Q: What does rev-vdW-DF2 give for solid Zr(CH2tBu)(C5H5)2(Me) (CH2tBu has SMILES CC(C)(C)[CH2-]) (molecular crystal, space group Pbca, Z = 8)?
A: The D_calc is 1.429 g/cm³, the smallest unit cell dimension is 7.989 angstrom, the middle lattice constant is 16.462 angstrom and the largest of the lattice parameters a, b and c is 21.743 angstrom.

Task: estimate the RPBE//r²SCAN+rVV10 result for the reaction F* + SiF3* → SiF4 (ligand's removal by a reducing agent's fragment; following SiF4 → SiF3* + F*; the grafted Si is bonded to one Al of the surface) on unpassivated Al(111) surface (A = 1.10 nm² per surface cell) (remark: not checked against measurements; other bonds change too; the reference surface isn't in its lowest form).
Answer: energy change of reaction, final state = separated products -0.34 eV, E_rxn, adsorbed final state, no desorption 0.00 eV and energy needed to release the adsorbed product into the gas phase -0.34 eV

Q: What does ωB97M-V/SMD//B3LYP-D4 give for the second transition state in the aqueous cleavage of the Ga-O bond of Ga(OH)2(H2O)-OSi(OH)3 (a cluster model of a silicate of Ga) by H2O2 (keeping its O-O bond) (3 further explicit waters, etchant at 1 mol/L, a path on which the metal first binds the new group; at this point: 2 H transfers)?
A: The Wiberg bond index of the Ga–O bond to the leaving group is 0.60, the net atomic charge of the gallium centre from intrinsic atomic orbitals is 1.38 e and the partial charge on the leaving oxygen from intrinsic atomic orbital analysis is -1.00 e.

Q: What does harmonic transition-state theory on RPBE//rev-vdW-DF2 give for the reaction SiH4* → SiH3* + H* on Si-terminated TaSi2(10-12) precovered with 3.9 N(CH3)2 per nm² (1.53 nm² cell) (remark: the layer rearranges into a higher form than its reference, and a lower one may exist; the reactant is unbound in this method, so this means little)?
A: The base-10 logarithm of the forward reaction rate constant in s⁻¹ at 200 °C is 12.9, the base-10 logarithm of the forward reaction rate constant in s⁻¹ at 300 °C is 12.9 and the base-10 logarithm of the forward reaction rate constant in s⁻¹ at 400 °C is 13.0.